First-principles data

rock salt MgSe by revPBE => VRH shear modulus G 39.25 GPa, Hill Young's modulus E<sub>H</sub> 95.88 GPa, elastic stiffness c11 106.1 GPa, elastic stiffness c12 32.97 GPa, elastic stiffness c44 41.14 GPa
WSiC<sub>2</sub> (P-4m2) by MACE-MPA-0 (machine-learned potential) => VRH shear modulus G 69.54 GPa, Hill Young's modulus E<sub>H</sub> 186.8 GPa, elastic stiffness c11 306.9 GPa, elastic stiffness c12 115.0 GPa, elastic stiffness c13 156.9 GPa, elastic stiffness c33 323.6 GPa